Simulation summary

AlGa₄Mg₅ (space group P4/mmm); r²SCAN; avg. Bader vol. (Mg): 6.7 Å³; avg. Bader vol. (Ga): 29.9 Å³; avg. Bader vol. (Al): 31.4 Å³
Ba₂O₃H₂ (space group C2/m); r²SCAN; avg. Bader vol. (Ba): 25.3 Å³; avg. Bader vol. (O): 17.6 Å³; avg. Bader vol. (H): 2.0 Å³
NiBa₂Te₄O₁₀Cl₂ (space group P1̄); r²SCAN+U; avg. Bader vol. (Ba): 24.5 Å³; avg. Bader vol. (Ni): 9.2 Å³; avg. Bader vol. (Te): 20.2 Å³; avg. Bader vol. (Cl): 30.9 Å³; avg. Bader vol. (O): 15.2 Å³
Ga₆In₂Mg (space group P6/mmm); r²SCAN; avg. Bader vol. (Mg): 7.1 Å³; avg. Bader vol. (In): 23.0 Å³; avg. Bader vol. (Ga): 21.9 Å³